Computed values

AsSbTa (space group P1, #1) by PET-MAD-S 1.6 (machine-learned potential) => mixing energy relative to TaAs2 and TaSb2 in the C2/m structure 19.29 meV atom⁻¹